crystal	symmetry	case	method	remark	result
wz-AlN:Mg,Zr with 16.7% Mg and 16.7% Zr as percentages of all cation sites	-	biaxially strained (+3%) (0001) film, single Al32Mg8Zr8N48 SQS, coherent polarization reversal through the layered hexagonal phase	PBEsol	the same calculation in r2SCAN+rVV10 missed its lab check; real films switch at far lower fields	intrinsic coercive field from the maximum slope of the switching path, forward 8.7 MV/cm; intrinsic coercive field from the maximum slope of the switching path, backward 8.1 MV/cm
zincblende ZnS	F-43m, cubic	Na_Zn-V_Zn pair, charge -1, atom: S with 1 S at 2.11 Å, 2 Zn at 2.40 Å and 1 Na at 2.61 Å, 2.0 Å from the defect	PBEsol ΔSCF on r2SCAN geometries	such values missed their lab check, which had only other elements	S 2p BE shift vs. pristine crystal 0.36 eV
amorphous oxide with a metal composition of In:Ga:Zn = 2:1:3	-	O atom (bonded to 1 In and 3 Zn; 2.72 Å from the defect) at an O vacancy holding two H (charge +2; as one H on metal and a hydroxyl; the missing O was bonded to 4 In; nearest metals In at 2.2 Å, In at 2.2 Å, In at 2.5 Å, Zn at 3.0 Å and In at 3.1 Å)	r2SCAN	not checked against measurements; a learned potential made the glass; includes a lasting rearrangement of the glass; without the cell's charged background, about 0.2 eV higher per unit of positive charge; with the core hole its sign may differ	initial-state contribution to the O 1s binding energy shift from the average over O atoms in the defect-free film 0.21 eV; ΔE_B(O 1s, initial state) with respect to the same site in the defect-free cell 0.44 eV
reaction AlH(CH3)2* → AlH(CH3)* + CH3* on Al-terminated RuAl(100) precovered with 1.9 tmm per nm²	-	1.07 nm² cell, tmm: trimethylenemethane	r2SCAN+rVV10//rev-vdW-DF2	this method puts whole depositions too far uphill	ΔE_rxn (species adsorbed separately) 0.47 eV
Ta(CH3)3Cl2(ads) → Ta(CH3)3Cl(ads) + Cl(ads) on TaSi2(10-12) (Si termination, H precoverage 13.8 nm⁻²)	-	lateral cell area: 1.53 nm²	RPBE//rev-vdW-DF2	the surface itself rearranges; the reactant is unbound in this method, so this means little	reaction barrier measured from the adsorbed reactant 1.26 eV
Mg at the (11-22)[1-100] symmetric tilt grain boundary in hcp Ru	-	substituting for Ru 2.3 Å from the boundary plane, one solute atom per 0.95 nm²	r2SCAN	this method missed its lab check	E_seg relative to a substitutional site in bulk Ru (negative if bound) -0.19 eV
a-GaZnO (Ga:Zn = 1:5)	-	9 O atoms (those within 4 Å of the defect) at an O vacancy (charge +2; the missing O was bonded to 5 Zn; nearest metals Zn at 2.3 Å, Zn at 2.3 Å, Zn at 2.4 Å, Zn at 2.6 Å and Zn at 2.7 Å)	r2SCAN	not checked against measurements; a learned potential made the glass; includes a lasting rearrangement of the glass; without the cell's charged background, about 0.2 eV higher per unit of positive charge	average initial-state O 1s core-level binding energy shift relative to the same atoms in the defect-free structure 0.25 eV
an SnS-type monolayer of PbGeTe2 (Ge and Te above, Pb and Te below)	-	in a form that is relaxed from a start with the two planes slid opposite ways, and the metals close together between the chalcogens, on the polar form's lattice	r2SCAN	not checked against measurements	E_tot w.r.t. the polar form 158.76 meV per 4-atom cell
AlH3 adsorbed on Al/Cu-terminated θ-CuAl2(101)	-	-	rev-vdW-DF2	this method missed its lab check	E_ads (negative if bound) -1.60 eV; reaction energy for formation from Al(s) and H2(g) -0.21 eV
a-InZnO (In:Zn = 2:1)	-	In atom (bonded to 6 O; 3.48 Å from the defect) at interstitial H (charge +1; as a hydroxyl; nearest metals In at 2.6 Å, In at 2.6 Å, In at 2.9 Å, In at 3.4 Å and In at 3.5 Å)	r2SCAN	not checked against measurements; a learned potential made the glass; without the cell's charged background, about 0.2 eV higher per unit of positive charge; with the core hole its sign may differ	initial-state contribution to the In 1s binding energy shift from the average over In atoms in the defect-free film -0.29 eV; ΔE_B(In 1s, initial state) with respect to the same site in the defect-free cell -0.07 eV
acetic acid adsorbed on fluorinated bixbyite Y2O3(111), with 9.3 F per nm²	-	coverage 0.52 per nm², reacted: split into C2H3O2 (on Y) and H (on O), 1 O-H bond opened	rev-vdW-DF2//r2SCAN+rVV10	not checked against measurements; one of several forms of this termination; other products may be lower	energy change on reactive adsorption of the gas-phase molecule (negative if exothermic) -1.41 eV
protonolysis reaction Ga(C2H5)2F(g) + HF(g) → Ga(C2H5)F2(g) + C2H6(g)	-	-	transition-state theory with Eckart tunneling on CCSD(T)//ωB97X-D3(BJ)	the same calculation in ωB97M-V missed its lab check on rates; its basis overbinds saddles with such heavy atoms, so the barrier is probably too low	common logarithm of the high-pressure limiting rate coefficient in cm³ molecule⁻¹ s⁻¹ at 100 °C -17.9; common logarithm of the high-pressure limiting rate coefficient in cm³ molecule⁻¹ s⁻¹ at 200 °C -16.9; common logarithm of the high-pressure limiting rate coefficient in cm³ molecule⁻¹ s⁻¹ at 300 °C -16.2; common logarithm of the high-pressure limiting rate coefficient in cm³ molecule⁻¹ s⁻¹ at 400 °C -15.7